Task: estimate the GGA-PBEsol result for Ca₃La₃AsP₂S₃ (Cm) (remark: doubtful).
Answer: orientationally averaged electronic relative permittivity εr,∞ 9.698 and static refractive index n(0) averaged over directions 3.114